First-principles data

TM run on HfPdCuIn (space group F-43m, cubic), (110) surface plane, 11.3 Å film finished: work function = 4.3 eV
r2SCAN run on Ti8CN4 (space group P-4m2, tetragonal), Sn_Ti (site 1 of 4), 1 in 16 finished: density of states within about 0.4 eV of the Fermi level = 0.537 states/eV per atom
MACE-MPA-0 (machine-learned potential) run on PdNi2B (space group Cmcm, orthorhombic), (001) surface plane, 13.3 Å film finished: surface energy = 2.1 J/m2
HSE06 run on K5AuCl4 (space group C2/m), (010) surface, 6.7 Å film finished: calculated smallest direct gap = 3.548 eV
r2SCAN+rVV10 run on Ba4PtO6 (space group R-3c, rhombohedral), Nb_Pt, 1 in 4 finished: substitution energy = -5.9 eV
HISS run on Ba3Ag8 (space group Immm, orthorhombic), Pd_Ag (site 3 of 4), 12.5% Pd finished: density of states within about 0.4 eV of the Fermi level = 0.316 states/eV per atom
HSE12s run on Ti3GaCN (space group P-3m1, trigonal) finished: density of states within about 0.4 eV of the Fermi level = 0.338 states/eV per atom
r2SCAN run on WTi2SiC4 (space group P3m1, trigonal) finished: density of states within about 0.4 eV of the Fermi level = 0.329 states/eV per atom